Computed values

compound, system, theory, remark, "Cu 2p3/2 BE (vs. EF, one-point calibration to experiment) [eV]", ΔBE(Cu 2p3/2) vs. the substrate peak [eV]
adsorbate-free Cu (111) facet, "surface Cu atom (bonded to 9 Cu, and to Cl of the adsorbate; level with the adsorbate-free surface's top heavy atom; one of 4 alike) beside reacted Si(nPr)Cl3 (split into C3H7Cl2Si (on Cu) and Cl (on Cu)), θ = 1.14 nm⁻²", RPBE ΔSCF on r2SCAN+rVV10 geometries, "its lab check passed, but had no case like this; other products may be lower", 932.58, -0.23